Computed values

We ran HSE06 on vanadium(II) oxide [No. 216] (remark: not the ground state) and found that its E_form is -2.1 eV atom⁻¹. When VO (Fm-3m) is measured, the formation enthalpy is -440 kJ/mol (298 K).
We ran LDA on chalcopyrite silver gallium ditelluride and found that its E_form is -0.1 eV atom⁻¹. In experiments on it, the formation enthalpy is -140.2 kJ/mol.
We ran PBEsol on Sr4IrAg3 [R-3m] and found that its E_form is -0.2 eV atom⁻¹.
When MoIrNi [No. 11] is calculated with MACE-MPA-0 (machine-learned potential), the E_form is -0.2 eV atom⁻¹.
When ZrHf3Si3Ge [Pm] is calculated with SG4, the E_form is -0.9 eV atom⁻¹.
We ran PBEsol on Fe3Ni5 [No. 123] and found that its E_form is 0.0 eV atom⁻¹.
When Sn2BiSbTe5 [No. 1] is calculated with TM (remark: doubtful: it includes the strain energy of another functional's geometry), the E_form is -0.2 eV atom⁻¹.
When Pb3SeTe2 [No. 164] is calculated with PET-OMAD-S (machine-learned potential), the E_form is -0.4 eV atom⁻¹.
We ran PBEsol on SrPd4O8 [No. 166] and found that its E_form is -0.8 eV atom⁻¹.
We ran HSE06 on W2TiSe6 [No. 187] (remark: doubtful: it includes the strain energy of another functional's geometry) and found that its E_form is -0.8 eV atom⁻¹.
We ran PBEsol on Tl4SiC4 [No. 186] and found that its E_form is 1.4 eV atom⁻¹.
We ran LDA on TaMn2Ga [No. 123] and found that its E_form is -0.2 eV atom⁻¹.
When Pb7Se6Te [No. 12] is calculated with LDA (remark: doubtful: it includes the strain energy of another functional's geometry), the E_form is -0.5 eV atom⁻¹.
We ran r²SCAN on HfZr2PdNi3P4 [Pm] and found that its E_form is -1.1 eV atom⁻¹.
When BaRhPO6 [No. 163] is calculated with r²SCAN, the E_form is -1.9 eV atom⁻¹.
We ran GAM on Hf2Se5S [No. 6] (remark: doubtful: it includes the strain energy of another functional's geometry) and found that its E_form is -0.6 eV atom⁻¹.
When Mg4AuCu2Al [No. 12] is calculated with r²SCAN (remark: doubtful: it includes the strain energy of another functional's geometry), the E_form is -0.2 eV atom⁻¹.
We ran MACE-MPA-0 (machine-learned potential) on Ir2Pt3Ni2 [No. 160] and found that its E_form is 0.0 eV atom⁻¹.
We ran MACE-MPA-0 (machine-learned potential) on LaNiGaSi [No. 63] and found that its E_form is -0.7 eV atom⁻¹.
When Ge2CdBi2 [No. 139] is calculated with PBEsol, the E_form is 0.2 eV atom⁻¹.
We ran BEEF-vdW on Lu2PN2 [I4/mmm] and found that its E_form is -0.6 eV atom⁻¹.
We ran r²SCAN on GaIn5P3Sb3 [No. 25] and found that its E_form is -0.3 eV atom⁻¹.
When Ge4SnSTe4 [R-3m] is calculated with r2SCAN-L (remark: doubtful: it includes the strain energy of another functional's geometry), the E_form is -0.1 eV atom⁻¹.
When TcAgF6 [No. 148] is calculated with WC, the E_form is -1.8 eV atom⁻¹.
We ran optPBE-vdW on Co2Pt2Cu3 [No. 12] (remark: doubtful: it includes the strain energy of another functional's geometry) and found that its E_form is 0.0 eV atom⁻¹.
We ran MACE-MPA-0 (machine-learned potential) on MgCo2B2 [No. 139] and found that its E_form is -0.3 eV atom⁻¹.
When Hg3SnSeTe3 [No. 160] is calculated with MACE-MPA-0 (machine-learned potential), the E_form is -0.1 eV atom⁻¹.
When RuPtAgAl [No. 216] is calculated with MACE-MPA-0 (machine-learned potential), the E_form is 0.0 eV atom⁻¹.
When ZrScP4 [P6/mmm] is calculated with LDA, the E_form is -0.5 eV atom⁻¹.
We ran LAK on CaAuAg3 [No. 107] (remark: doubtful: it includes the strain energy of another functional's geometry) and found that its E_form is -0.2 eV atom⁻¹.
When HgCdSeTe [No. 156] is calculated with PET-MAD-S 1.6 (machine-learned potential), the E_form is -0.4 eV atom⁻¹.
We ran r2SCAN+D3(BJ) on C10H6Se2 [No. 2] and found that its E_form is 0.1 eV atom⁻¹.